MnRuPt2Ni4 in Pmm2 was studied in PET-OMat-S (machine-learned potential), where its lowest optical phonon frequency at Γ (imaginary shown as negative) equals 92.55 1/cm.

Within PBEsol, AlBNP in P3m1 (-3% biaxial strain in the (0001) plane, other dimensions held) is found to have a lowest optical phonon frequency at Γ (imaginary shown as negative) of 176.0 1/cm, a mean electronic dielectric constant ε∞ of 7.559 and a static refractive index n(0) averaged over directions of 2.749.

Sr2ScTaO6 in C2/c (+1.5% biaxial strain in the (001) plane) was studied in MACE-MPA-0 (machine-learned potential), where its lowest optical phonon frequency at Γ (imaginary shown as negative) equals -59.49 1/cm.

ordered Mg2Ge0.5Si0.5O4 in P3m1 was studied in rigid-ion Morse (force field), where its lowest optical phonon frequency at Γ (imaginary shown as negative) equals 86.54 1/cm.

ordered InTe0.5Se0.5 in R3m was studied in PBE+D3(BJ), where its lowest optical phonon frequency at Γ (imaginary shown as negative) equals 34.38 1/cm.

Cd2TiMnO6 in P4/mmm was studied in SevenNet-l3i5 (machine-learned potential), where its lowest optical phonon frequency at Γ (imaginary shown as negative) equals -160.5 1/cm.

Within MACE-MPA-0 (machine-learned potential), Nb7NiSi8 in Pm is found to have a lowest optical phonon frequency at Γ (imaginary shown as negative) of 60.49 1/cm.

ZnSnPAs in Pmm2 (+1% uniaxial strain along [010], other dimensions held) was studied in PET-OMat-S (machine-learned potential), where its lowest optical phonon frequency at Γ (imaginary shown as negative) equals 68.46 1/cm.

cubic WO3 (-1% uniaxial strain along [110]) was studied in vdW-DF-C09, where its lowest optical phonon frequency at Γ (imaginary shown as negative) equals -255.7 1/cm.

Within PET-OMat-S (machine-learned potential), LaScAl2O6 in I-42m is found to have a lowest optical phonon frequency at Γ (imaginary shown as negative) of -213.8 1/cm.

pyrite-type AuSb2 was studied in r²SCAN, where its lowest optical phonon frequency at Γ (imaginary shown as negative) equals 45.85 1/cm.

Within MACE-MPA-0 (machine-learned potential), Mn2SbCl in P3m1 (remark: doubtful: it relaxed to a cell whose proportions differ from the given one's by over 8%) is found to have a lowest optical phonon frequency at Γ (imaginary shown as negative) of 43.49 1/cm.

Within LDA, Sc4C3 in R-3m is found to have a lowest optical phonon frequency at Γ (imaginary shown as negative) of 99.85 1/cm.

Within MACE-MPA-0 (machine-learned potential), InB4N5 in R3m (remark: doubtful: it relaxed to a cell whose proportions differ from the given one's by over 8%) is found to have a lowest optical phonon frequency at Γ (imaginary shown as negative) of 99.19 1/cm.

ordered Mg0.75Zn0.25O in C2/m (+1.5% biaxial strain in the (001) plane) was studied in PET-OMat-S (machine-learned potential), where its lowest optical phonon frequency at Γ (imaginary shown as negative) equals 126.4 1/cm.

LaYAl2O6 in R32 was studied in PBEsol, where its lowest optical phonon frequency at Γ (imaginary shown as negative) equals -87.80 1/cm, its mean electronic dielectric constant ε∞ equals 4.498, its static refractive index n(0) averaged over directions equals 2.121 and its optical anisotropy Δn (ne − no) equals -0.038.